Computed values

Within r²SCAN+rVV10, Mg3As2Cl12 (No. 143) is found to have a heat of formation of -1.59 eV/atom.